Calculated properties

* MnNiP₂ in P3̄m1, #164: SevenNet-l3i5 (machine-learned potential) (remark: without LO-TO splitting) highest phonon wavenumber at q = 0 (without LO–TO splitting) 285 cm-1